Simulation summary

We ran r²SCAN+rVV10 on FrB3H8 (space group Cmcm, orthorhombic) and found that its calculated direct band gap is 6.32 eV, its calculated E_g^SOC is 6.28 eV and its calculated minimum direct band gap with spin-orbit coupling is 6.32 eV.
When RbLiPuTe3 (space group Cmcm, orthorhombic) is calculated with r²SCAN+rVV10, the calculated direct band gap is 0.33 eV and the calculated E_g^SOC is 0.12 eV.
When lithium cerium tetraphosphate (LiCeP4O12) (space group C2/c, monoclinic) is calculated with HSE06 hybrid DFT, the calculated direct band gap is 4.84 eV.
When NaBiWTeO8 (space group I-4, tetragonal) is calculated with HSE06 hybrid DFT, the calculated direct band gap is 4.37 eV, the calculated E_g^SOC is 3.95 eV and the calculated minimum direct band gap with spin-orbit coupling is 4.09 eV.
We ran HSE06 hybrid DFT on La2SiO4Te (space group Pbcm, orthorhombic) and found that its calculated direct band gap is 3.12 eV, its calculated E_g^SOC is 3.04 eV and its calculated minimum direct band gap with spin-orbit coupling is 3.04 eV.
We ran HSE06 hybrid DFT on LiMn2O2(SO4)2 (space group P1, triclinic) and found that its calculated direct band gap is 1.65 eV.
When Ca6N3HCl2 (space group P-3m1, trigonal) is calculated with HSE06 hybrid DFT, the calculated direct band gap is 3.28 eV and the calculated E_g^SOC is 3.28 eV.
When BaYF5 (space group P4/mmm, tetragonal) is calculated with HSE06 hybrid DFT, the calculated direct band gap is 8.76 eV and the calculated E_g^SOC is 8.76 eV.
When Pb2ScPaS6 (space group R3, rhombohedral) is calculated with HSE06 hybrid DFT, the calculated direct band gap is 2.66 eV, the calculated E_g^SOC is 2.23 eV and the calculated minimum direct band gap with spin-orbit coupling is 2.44 eV.
When C22H18N4O2 (space group P-1, triclinic) is calculated with r²SCAN+rVV10, the calculated direct band gap is 1.59 eV.
We ran HSE06 hybrid DFT on Nd4Si2O7S3 (space group I41/amd, tetragonal) (remark: 4f levels left out) and found that its calculated direct band gap is 3.61 eV.
When MnAuCl4 (space group C2/c) is calculated with r²SCAN+U+rVV10, the calculated direct band gap is 0.18 eV and the calculated E_g^SOC is 0.13 eV.
When LaCu2AlS4 (space group I222, orthorhombic) is calculated with HSE06 hybrid DFT, the calculated direct band gap is 1.43 eV and the calculated E_g^SOC is 1.24 eV.
When C13H15N3O3 (space group Cc, monoclinic) is calculated with r²SCAN+rVV10, the calculated direct band gap is 3.48 eV.
When ZrAuGa (space group F-43m) is calculated with HSE06 hybrid DFT, the calculated direct band gap is 1.01 eV, the calculated E_g^SOC is 0.78 eV and the calculated minimum direct band gap with spin-orbit coupling is 0.91 eV.
When double perovskite Ba2YBiO6 (space group Fm-3m) is calculated with GW (G0W0@r²SCAN), the calculated direct band gap is 4.31 eV, the Z factor at the valence band edge is 0.75, the quasiparticle residue at the bottom of the conduction band is 0.80, the calculated E_g^SOC is 4.34 eV and the calculated minimum direct band gap with spin-orbit coupling is 4.34 eV.